Simulation summary

## Ir(CH2CHCH2)* → Ir* + CH2CHCH2* on the Ir(211) surface
rev-vdW-DF2 results
Ir-C distance in the transition state (breaking bond): 3.21 Å
magnitude of the transition state's imaginary frequency (rigid slab): 207 cm-1
net Bader charge on the adsorbate in the transition state: -0.24 e
zero-point correction to the forward barrier: -0.06 eV